Computed values

| crystal | space group | case | method | remark | result |
|---|---|---|---|---|---|
| amorphous InGaZnO4 quenched at 3 K/ps | - | O atom (bonded to 1 In, 1 Ga and 1 Zn at 1.89 to 2.16 Å), defect-free, melt-quenched sample 8 | r2SCAN with semicore states | such values missed their lab check; a learned potential made the glass; the sign means little, as η is near 1 | ¹⁷O quadrupolar coupling constant C_Q 4.08 MHz |
| hydroxylated monoclinic HfO2(001) surface bearing 7.6 bridging OH/nm², after 0.9 OH/nm² were substituted by F | - | reaction OH(surface) + 1/2 F2(g) → F(surface) + 1/2 O2(g) + 1/2 H2(g), surface area of 1.05 nm² per cell | RPBE//r2SCAN+rVV10 | not checked against measurements | avg. reaction energy, zero to current coverage -0.91 eV |
| Mo(110)-(2×1) with 0.5 ML of O in threefold hollow sites | - | Si atom (in F3Si; bonded to 3 F, and to O of the surface) of reacted SiF4 (split into F3Si (on O) and F (on Mo)), θ = 0.89 nm⁻² | r2SCAN on r2SCAN+rVV10 geometries | other products may be lower | Bader effective charge of silicon in the ground state 3.25 e; Bader charge on core-ionised Si, counting the hole's positive charge 3.52 e; extra electrons in the adsorbate's Bader volumes with the core hole relative to the ground state (overestimate of charge transfer) 0.46 |
| β-Ga2O3 | - | C_O-Ti_Ga, q = -1, 4-coordinate O and 6-coordinate Ga sites, point group C1 | r2SCAN meta-GGA | - | shortest C–Ga bond length at the defect 1.874 Å; total magnetic moment (spin contribution) 0 μB |
| gaseous SbFBr2 | - | name: dibromofluoroantimony | ωB97X-D3(BJ) | - | R_Sb–F 1.902 Å; r(Sb-Br) (center to ligand) 2.462 Å; ∠Br–Sb–Br 98 °; Br–Sb–F interatomic angle 96 ° |
| gas-phase formation of SiH2ClNHC(CH3)3 and HCl from SiH2Cl2 and (CH3)3CNH2 by protonolysis | - | - | ωB97X-D3(BJ) | - | entropy of activation at 298 K and 1 bar (singlet pathway, from separated reactants) -176.3 J/(mol K); ΔZPE‡ (singlet, relative to separated reactants) -4.1 kJ mol⁻¹ |
| monoclinic ZrO2 | P2_1/c, monoclinic | C_i, charge +2, C1 symmetry, atom: the defect's C, with 2 O and 2 Zr as neighbours | r2SCAN meta-GGA | - | on-site IFC along the stiffest principal axis (rest of the lattice fixed) 50.7 eV/Å²; self-force constant along the middle principal axis with the rest of the lattice frozen 42.6 eV/Å²; smallest eigenvalue of the on-site force-constant matrix with all other atoms held fixed 13.5 eV/Å² |
| amorphous In-Ga-Zn oxide (In:Ga:Zn = 1:3:2) | - | O atom (neighbours Ga at 1.85 Å (which has 4 O), Zn at 1.99 Å (4 O), In at 2.10 Å (5 O); 2.66 Å from the defect) at an O vacancy (charge 0; the missing O was bonded to 1 In, 1 Ga and 2 Zn; nearest metals Ga at 1.5 Å, Zn at 1.5 Å, Zn at 2.3 Å, In at 2.7 Å and Ga at 3.4 Å) | r2SCAN ΔSCF | not checked against measurements; a learned potential made the glass | O 1s core-level binding energy shift relative to the O average in the defect-free film -0.11 eV |